HSE06+D3(BJ) run on PoSbBr (P3m1) finished: theoretical lowest direct band-gap energy E_dir = 0.661 eV
r²SCAN+rVV10 run on Cs₃F₂Cl (No. 164) finished: theoretical lowest direct band-gap energy E_dir = 5.567 eV
HSE06+D3(BJ) run on SnZrSe₄ (No. 36), freestanding sheet, 1 layer thick finished: theoretical lowest direct band-gap energy E_dir = 1.551 eV
HISS+SOC run on Cd₂Cs₂OSe₂ (No. 12) finished: theoretical lowest direct band-gap energy E_dir = 2.839 eV, directionally averaged hole effective mass (harmonic mean) = 0.775 m0
HSE12 run on SrPSe₃ (110) (No. 14), 9.2 Å thick film (remark: doubtful: the gap is so narrow that the bands may be crossed or inverted) finished: theoretical lowest direct band-gap energy E_dir = 0.096 eV
HSE06 run on Rh₂O₃(II), (100)-oriented surface, 3.6 Å thick film finished: theoretical lowest direct band-gap energy E_dir = 1.827 eV; vs observed: bulk Rh2O3 (III, Pbca): band gap = 1.2 eV
HISS run on ordered PbS₀.₂₅Se₀.₇₅ (010) (No. 12), 8.6 Å thick film finished: theoretical lowest direct band-gap energy E_dir = 2.005 eV
HSE12+SOC run on OsTe2, (010) film, about 13 Å thick, with Se for the outermost Te finished: theoretical lowest direct band-gap energy E_dir = 0.995 eV
r2SCAN run on KNO2 (P21/c), (001) surface, 10.1 Å film finished: theoretical lowest direct band-gap energy E_dir = 2.970 eV
SCAN run on zircon-type ScAsO₄ (110), 4.8 Å thick film finished: theoretical lowest direct band-gap energy E_dir = 3.902 eV
HISS run on ordered Cd₀.₅Hg₀.₅S (No. 115) finished: theoretical lowest direct band-gap energy E_dir = 1.559 eV
r2SCAN run on Pb5S2SeTe2 (Imm2) finished: theoretical lowest direct band-gap energy E_dir = 0.658 eV